LDA run on tetragonal InSn3 [I4/mmm] (remark: doubtful: it includes the strain energy of another functional's geometry) finished: alloy formation energy referenced to the I4/mmm phases of indium and tin = 4.033 meV atom⁻¹